DFT results

TiAlN2 in I41/amd, interstitial Cl, Cl takes a site of N and pushes that atom out, under 1 bar each of HCl and H2, if no compound forms | RPBE on rescaled r²SCAN geometries (remark: not checked against measurements; the small cell strains the interstitial, raising its energy) | log₁₀ ceq (dissolved Cl atoms per host atom, T = 100 °C): -115.5 | log₁₀ ceq (dissolved Cl atoms per host atom, T = 400 °C): -66.3 | log₁₀ ceq (dissolved Cl atoms per host atom, T = 800 °C): -43.4
Nb4N3 in No. 139, Cl(i) center, p(HCl) = p(H2) = 1 bar, assuming no compound formation | DFT-r2SCAN (remark: not checked against measurements) | log₁₀ ceq (dissolved Cl atoms per host atom, T = 100 °C): -53.1 | log₁₀ ceq (dissolved Cl atoms per host atom, T = 400 °C): -32.1 | log₁₀ ceq (dissolved Cl atoms per host atom, T = 800 °C): -22.3
MoP in No. 187, Cl(i) center, at 1 bar Cl2, assuming no compound formation | DFT-r2SCAN (remark: not checked against measurements) | log₁₀ ceq (dissolved Cl atoms per host atom, T = 100 °C): -92.6 | log₁₀ ceq (dissolved Cl atoms per host atom, T = 400 °C): -53.7 | log₁₀ ceq (dissolved Cl atoms per host atom, T = 800 °C): -35.7
Fe in No. 229, Cl(i) center, ferromagnetic state, in equilibrium with Cl2 at 1 bar, provided no compound precipitates | r²SCAN on rescaled RPBE geometries (remark: not checked against measurements; the small cell strains the interstitial, raising its energy; this functional tends to overestimate metals' moments) | log₁₀ ceq (dissolved Cl atoms per host atom, T = 100 °C): -55.6 | log₁₀ ceq (dissolved Cl atoms per host atom, T = 400 °C): -32.8 | log₁₀ ceq (dissolved Cl atoms per host atom, T = 800 °C): -22.2
IrSi in Pnma, interstitial Cl, under 1 bar of Cl2, if no compound forms | r²SCAN+rVV10 on rescaled r²SCAN geometries (remark: not checked against measurements; the small cell strains the interstitial, raising its energy) | log₁₀ ceq (dissolved Cl atoms per host atom, T = 100 °C): -69.2 | log₁₀ ceq (dissolved Cl atoms per host atom, T = 400 °C): -40.5 | log₁₀ ceq (dissolved Cl atoms per host atom, T = 800 °C): -27.1
WN in No. 221, Cl(i) center, Cl on the N site with the host atom pushed off it, p(HCl) = p(H2) = 1 bar, assuming no compound formation | r²SCAN+rVV10 on rescaled r²SCAN geometries (remark: not checked against measurements; the lowest interstitial has a host atom off its site, which may take a high barrier to reach; in the undisturbed crystal it would dissolve less, bind to vacancies much more strongly and perhaps move faster) | log₁₀ ceq (dissolved Cl atoms per host atom, T = 100 °C): -56.2 | log₁₀ ceq (dissolved Cl atoms per host atom, T = 400 °C): -33.2 | log₁₀ ceq (dissolved Cl atoms per host atom, T = 800 °C): -22.5